First-principles data

| Crystal | Space group | Case | Theory | Remark | Result |
|---|---|---|---|---|---|
| GaAs | F-43m | O on As's site at the As core of the Frank partial of vacancy type, Burgers vector 1/3⟨111⟩, line along ⟨110⟩, fault plane (111), lowest core structure found, one defect per 16.0 Å of line | DFT (r2SCAN) | not checked against measurements | charge transition level ε(+1/-1) in the bulk, relative to the VBM 0.72 eV |
| SiC | P63mc | Cl on C's site at the Si core of the Frank partial of vacancy type, 4H polytype, Burgers vector 1/4[0001], line along ⟨11-20⟩, fault plane (0001), lowest core structure found, one defect per 12.3 Å of line | HSE06 on r2SCAN geometries | not checked against measurements; an electronic state is unsure | charge transition level ε(0/-1) in the bulk, relative to the VBM 2.86 eV |